Calculated properties

When interstitial H near the interface of amorphous HfO2 on monolayer WS2 (0.4 Å into the monolayer WS2 from interface 2, bonded to 1 O at charge +1, bonded to 1 Hf at charge -1) is calculated with HSE06+D3(BJ) (remark: one site in one model; a metastable level; this method missed its lab check; includes rebonding), the vertical level above valence band of monolayer WS2 (charge 0 to -1) is 1.72 eV, the E(q = -1, geometry of q = 0) − E(q = -1, relaxed geometry) is 0.80 eV, the vertical level above valence band of monolayer WS2 (charge -1 to 0) is 0.03 eV, the E(q = 0, geometry of q = -1) − E(q = 0, relaxed geometry) is 0.89 eV and the 1D configuration coordinate offset ΔQ, charge states 0/-1 is 28.6 amu^½ Å. When a Ga atom (with a share of the trapped electrons; neighbours O at 1.88, 1.92 and 1.94 Å; nearest metal Ga at 2.41 Å; 3.23 Å from the defect) at interstitial H (charge -1; as a hydroxyl; nearest metals Ga at 2.3 Å, Ga at 2.4 Å, Ga at 2.4 Å, Ga at 2.9 Å and Ga at 3.0 Å) in a-GaZnO (Ga:Zn = 5:1) is calculated with HSE06 ΔSCF on r2SCAN geometries (remark: not checked against measurements; a learned potential made the glass; metals trap two of the electrons, and in HSE06 such forms are almost never as stable as charge +1; without the cell's charged background, about 0.2 eV higher per unit of positive charge), the Ga 2p core-level shift (CLS) from the mean Ga binding energy in the pristine film is -0.64 eV. We ran r2SCAN+rVV10 on the reaction O-H* + SiH2(NEt2)2 → O-SiH(NEt2)2* + H2 (first ligand exchange) on (101) face of α-cristobalite (SiO2) bearing 4.9 single silanols (≡Si–OH) per square nanometre (1.63 nm² cell) (remark: not checked against measurements) and found that its initial-state adsorption energy ΔE_ads (negative if energetically favourable) is -1.01 eV, its ΔE_rxn (separated reactants → separated products) is -1.86 eV, its ΔE_rxn (separated reactants → separated products, best site found) is -1.96 eV, its pre-desorption reaction energy E_rxn (vs. separated reactants) is -1.85 eV and its volatile by-product desorption energy is -0.01 eV. We ran transition-state theory with Eckart tunneling on ωB97M-V//ωB97X-D3(BJ) on the gas-phase oxidative addition Mo(CH2CHCH2)Cp(CO) + HCl → MoH(CH2CHCH2)CpCl(CO) (remark: this method missed its lab check on rates; part of the path wasn't followed, so the barrier may be higher; overstated, as the saddle lies below the reactants; may be far slower at low pressure) and found that its log10 of the high-pressure-limit rate constant (cm³ molecule⁻¹ s⁻¹) at 100 °C is -9.4, its log10 of the high-pressure-limit rate constant (cm³ molecule⁻¹ s⁻¹) at 200 °C is -9.5, its log10 of the high-pressure-limit rate constant (cm³ molecule⁻¹ s⁻¹) at 300 °C is -9.7 and its log10 of the high-pressure-limit rate constant (cm³ molecule⁻¹ s⁻¹) at 400 °C is -10.1. When antipolar orthorhombic (Pbca) HfO2 with Si on 12.5% of the cation sites, with the dopants clustered on neighbouring sites (stress-free, Hf28Si4O64 cell) is calculated with r2SCAN+rVV10, the cell volume normalized per cation site is 32.16 Å³. We ran HSE06 on r2SCAN geometries on an O atom (bonded to 2 In and 1 Ga; 2.87 Å from the defect) at an O vacancy holding one H (charge -1; as H on metal; the missing O was bonded to 1 In and 3 Ga; nearest metals Ga at 2.0 Å, Ga at 2.2 Å, Ga at 2.5 Å, In at 2.5 Å and In at 2.9 Å) in amorphous InGaZnO4 (remark: such values missed their lab check; a learned potential made the glass; metals trap two of the electrons, and in HSE06 such forms are almost never as stable as charge +1) and found that its oxygen-17 quadrupolar coupling C_Q is 5.88 MHz. We ran r2SCAN+rVV10 on ZrO2 (Pca2₁) doped with Te at 3.12% of the cation sublattice (stress-free, one quasi-random Zr31TeO64 cell, uniform polarization reversal with the polar and spacer layers swapping roles) (remark: the band's highest image may be no saddle; another path to the same state is lower) and found that its volume per cation at the transition state is 36.94 Å³ and its calculated band gap (at the transition state) is 3.41 eV. We ran r2SCAN+rVV10 on a lone Sn atom on free-standing graphene with a N–O alternately co-doped double vacancy (4 rim atoms substituted) (remark: this method missed its lab check) and found that its E_ads at the most favorable site, referenced to the isolated atom, positive for binding is 2.69 eV, its energy at the penetration transition state, referenced to the free atom is -0.52 eV, its ΔE at the most stable site vs. bulk Sn is 0.70 eV, its ETS for penetration vs. bulk Sn is 2.87 eV, its energy at the global minimum site vs. adatom on the pristine sheet is -2.22 eV and its energy relative to an adatom on the pristine sheet at the transition state for passing through is -0.06 eV. When the gas-phase dissociation SiMe2 → SiMe + CH3 is calculated with r2SCAN-D4//ωB97X-D3(BJ) (remark: not checked against measurements), the bond dissociation energy at 0 K is 2.91 eV. When H2 adsorbed on Mo(110) precovered with 6.2 Br per nm² (1.12 nm² cell) is calculated with rev-vdW-DF2, the shortest adsorbate-to-substrate H–Mo bond distance is 1.92 Å and the H–H bond length in the adsorbate is 0.85 Å. When gas-phase PHF2 fragmenting into PHF and atomic fluorine is calculated with ωB97M-V//ωB97X-D3(BJ) (remark: not checked against measurements), the bond dissociation energy at 0 K is 5.24 eV. We ran a collision-limit estimate on PBE0-D3(BJ) on the gas-phase reaction InCl2(OMe) → InCl2 + OMe (remark: not checked against measurements) and found that its log10 of the upper-bound first-order rate constant (s⁻¹) in the high-pressure limit at 200 °C is -10.2, its log10 of the upper-bound first-order rate constant (s⁻¹) in the high-pressure limit at 300 °C is -5.2 and its log10 of the upper-bound first-order rate constant (s⁻¹) in the high-pressure limit at 400 °C is -1.7. When the Ag⁺ + OH⁻ ion-pair channel in electron collisions with gas-phase Ag(OH) is calculated with CCSD(T)//ωB97X-D3(BJ) (remark: not checked against measurements), the thermochemical threshold at 0 K is 8.17 eV. We ran rev-vdW-DF2//r2SCAN+rVV10 on the etch step PF3(g) → F (on 2 Mg) + PF2 (on 2 Mg and 1 O) (PF3 breaking its P-F bond) on unpassivated MgO(100) surface (1.41 nm² cell) (remark: not checked against measurements; the product is barely a minimum) and found that its E(product) − E(separated reactants) is -0.19 eV. When rhodium interstitial in amorphous W2N (relaxed from the largest voids, mean over sites) is calculated with r²SCAN (remark: a learned potential made the glass), the Bader effective charge of Rh at the easiest hop's saddle, positive for electron loss is -0.33 e, the volume assigned to rhodium by Bader partitioning at the transition state of the lowest-activation-energy hop is 17.3 Å³, the m_Rh at the transition state (TS) of the lowest-barrier hop is 0.0 μB and the closest-atom distance from Rh at the transition state of the lowest-barrier diffusion hop is 2.19 Å. When the reaction HCOOH → O2CH* + H* (by O-H scission, opening one of the surface's Si-N bonds) on amorphous Si3N4 with 4.3 NH2 and 4.3 NH per nm² (1.16 nm² cell, gas at 10 Pa) is calculated with transition-state theory on HSE06-D3(BJ)//r2SCAN+rVV10 (remark: r2SCAN+rVV10 missed its lab check on sticking probabilities; its edge-sharing tetrahedra may be unusually reactive; one patch of a glass that a learned potential made; the product can fall back, so it assumes a further step that takes 1 s; the saddle may be that of another motion; the slab has a lower form; with estimated vibrations), the log10(r_net / s⁻¹) per site at 150 °C, competing reactions neglected is -3.7, the log10(r_net / s⁻¹) per site at 250 °C, competing reactions neglected is -5.5, the log10(r_net / s⁻¹) per site at 350 °C, competing reactions neglected is -6.7 and the log10(r_net / s⁻¹) per site at 450 °C, competing reactions neglected is -7.6. When polar orthorhombic (Pca21) ZrO2 with Lu on 12.5% of the cation sites and Ta on 12.5% of the cation sites (stress-free, one quasi-random Zr24Lu4Ta4O64 cell) is calculated with LDA, the orientationally averaged static dielectric constant, clamped cell is 24.5, the static dielectric constant along the long a axis at fixed strain is 21.6, the clamped static relative permittivity along b is 27.1 and the static dielectric constant along the polar c axis at fixed strain is 24.9. When antimony replacing boron in cubic boron monoarsenide in F-43m (charge +1, 1 unpaired electron, no free-carrier scattering) is calculated with HSE06 (partly with r2SCAN force constants) + T-matrix and Boltzmann transport (remark: the same calculation in r2SCAN missed its lab check on dopants that give free carriers; leaves out scattering by the defect's spin or reorientation; rough, as it's largely extrapolated to long waves; from a small supercell, whose images affect the defect strongly), the κL at 300 K with 1 × 10²¹ defects/cm³ is 28.4 W/m-K. When the gas-phase reaction SnMe3(O2CH) → SnMe3 + O2CH is calculated with a collision-limit estimate on ωB97M(2)//PBE0-D3(BJ) (remark: not checked against measurements), the log10 of the upper-bound first-order rate constant (s⁻¹) in the high-pressure limit at 200 °C is -27.4, the log10 of the upper-bound first-order rate constant (s⁻¹) in the high-pressure limit at 300 °C is -19.3 and the log10 of the upper-bound first-order rate constant (s⁻¹) in the high-pressure limit at 400 °C is -13.6. We ran GGA-PBEsol on diffusion of the Ni self-interstitial along the Σ11 (113)[1-10] symmetric tilt grain boundary in fluorite NiSi2 (remark: not checked against measurements; the defect's lowest form includes an antisite, and might come apart) and found that its Em along [1-10] is 0.60 eV. When B on Si's site in 4H-SiC in P63mc (on the hexagonal site of Si, net spin 1 μB at charge 0 and 0 μB at charge -1) is calculated with r²SCAN (remark: from an extrapolated curve; such values missed their lab check), the Franck–Condon relaxation energy in charge state 0 after a vertical transition from charge state -1 is 0.49 eV and the SHR in charge state 0, from the geometry of charge state -1 is 13. When a C atom (in C2H8NSi; bonded to 3 H and N; one of 2 alike) of reacted SiH3(NMe2) (split into C2H8NSi (on Co and Si) and H (on Co and Si)) on bare CoSi2(111), ending in a Si-Co-Si trilayer (coverage 0.91 per nm²) is calculated with r2SCAN ΔSCF on r2SCAN+rVV10 geometries (remark: its lab check passed, but had no case like this; other products may be lower), the C 1s binding energy (referenced to the Fermi level, calibrated to one measured line) is 285.61 eV. We ran rev-vdW-DF2 on r2SCAN+rVV10 geometries on Ti single atom + V_S(top) + V_S(bottom), nearest pair, in free-standing 1T-PtS2 monolayer (remark: the same calculation in r2SCAN+rVV10 missed its lab check; may not be converged; the empty opening is metastable) and found that its energy at the penetration transition state, referenced to the free atom is -5.99 eV. When H2 adsorbed on a full inhibitor layer of (dimethylamino)trimethylsilane (bound by SiMe3(NMe2) + H* → SiC3H9* + C2H7N; 3.9 per nm²) on amorphous Ta2O5 with 4.7×10¹⁴ OH/cm² (1.27 nm² cell, gas at 10 Pa) is calculated with transition-state theory on optB88-vdW//r2SCAN+rVV10 (remark: r2SCAN+rVV10 missed its lab check on layers' densities and losses; one patch of a glass that a learned potential made; the slab has a lower form), the log10 θeq of the intact molecule at 250 °C, neglecting reactions is -6.9.